First-principles data

formula  space group  system  theory  result  measured
ZnO  -  +1.6% [1-100] uniaxial strain  DFT (LDA)  theoretical VBM–CBM gap 0.65 eV  unstrained ZnO (P63mc): band gap 3.2 eV (300 K)
VHfCN  R3m  -  DFT-PBEsol  E_form -1.15 eV/atom  -
MnIr6Zn5C3  Pmma  -  DFT-PBE  unit-cell parameter a 11.31 Å; cell length b 2.795 Å; cell length c 11.96 Å  -
Si2GeN4  P21/m  -2% [100] uniaxial strain  GFN1-xTB (tight binding)  V/N 11.7 A^3/atom  -